amorphous InGaZnO_x (In/Ga/Zn molar ratio 1/3/6), Zn atom (neighbours O at 1.90, 1.95, 1.97 and 2.10 Å; nearest metal Zn at 2.75 Å), defect-free, quenched sample 2 by LAK ΔSCF on r2SCAN geometries (remark: not checked against measurements; a learned potential made the glass) -> Zn 2p XPS binding energy shift vs. the mean over Zn atoms in the defect-free film -0.01 eV
gas-phase dissociative ionization e⁻ + SiCl3(dmp) → SiCl3 + dmp⁺ (rearranged) + 2 e⁻, dmp: 3-dimethylaminopropyl by r2SCAN-D4//ωB97X-D3(BJ) (remark: not checked against measurements) -> thermochemical onset at 0 K 8.70 eV